Formula	System	Theory	Remark	Quadrupole coupling C_Q of ¹⁷O [MHz]
amorphous InGaZnO4 cooled from the melt at 270 K/ps	O atom (bonded to 2 In and 2 Zn at 2.07 to 2.19 Å), defect-free quenched configuration #2	LAK on r²SCAN geometries	such values missed their lab check; a learned potential made the glass	3.09